| crystal | space group | theory | result |
|---|---|---|---|
| K2BeGeTe4 | I-42m | HSE06 | calculated E$_g$ 1.09 eV |
| Mg$_2$Ge$_2$As$_3$P (30$\bar{1}$) | C2, #5 | r2SCAN | surface formation energy 0.72 J m-2 |